{"compound": "O in a subsurface interstitial site below the Ni-terminated (100) face of Ni2Si in the δ phase", "system": "with b < a < c, O loading of 1.9 atoms/nm², energetically preferred site down to 2.15 Å beneath the surface", "method": "BEEF-vdW on rescaled rev-vdW-DF2 geometries", "remark": "the same calculation in rev-vdW-DF2 missed its lab check on pure metals; a whole plane shifted sideways, so it may depend on the slab's size", "E − E(O on surface) [eV]": 2.43}
{"compound": "interstitial O atom beneath the Mo3Si(110) surface with Si termination", "system": "oxygen overlayer of 10.3 atoms/nm² (7 per cell), most loosely bound atom at its most stable interstitial site within a depth of 2.15 Å, others left adsorbed", "method": "BEEF-vdW on rescaled rev-vdW-DF2 geometries", "remark": "the same calculation in rev-vdW-DF2 missed its lab check on pure metals; metastable, as a structure with another adatom moved lies over 1 eV lower", "E − E(O on surface) [eV]": 2.09}